First-principles data

tetragonal Zn5Se4S (130) surface (#82)
functional: r2SCAN
surface energy per unit area: 0.60 J/m^2

La5RuSn2 (Pbam), (100) surface
functional: r²SCAN+rVV10
surface energy per unit area: 0.91 J/m^2

rhombohedral ScRh36Sn23 (0001) surface (#146)
functional: r2SCAN
surface energy per unit area: 1.20 J/m^2

triclinic Sr2V2O7 (001) surface
functional: r2SCAN
surface energy per unit area: 0.48 J/m^2

tetragonal BaSn2P2 (110) surface (#105)
functional: r²SCAN+rVV10
surface energy per unit area: 0.61 J/m^2

orthorhombic Dy3Ag6Sn5 (031) surface (#71)
functional: r²SCAN+rVV10
surface energy per unit area: 1.09 J/m^2

Hf2InC MAX phase (0001) surface
functional: r²SCAN+rVV10
surface energy per unit area: 2.07 J/m^2

orthorhombic CsYZnTe3 (041) surface (#63)
functional: r²SCAN+rVV10
surface energy per unit area: 0.41 J/m^2

orthorhombic Y3Au4Al7 (132) surface (#71)
functional: r2SCAN
surface energy per unit area: 1.20 J/m^2

monoclinic Hf3TiN (201) surface (#12)
functional: r2SCAN
surface energy per unit area: 2.00 J/m^2

tetragonal In2GeS (211) surface (#122)
functional: r²SCAN+rVV10
surface energy per unit area: 0.67 J/m^2

Hf4CuN2 (Cmcm), (011) surface
functional: r2SCAN
surface energy per unit area: 2.32 J/m^2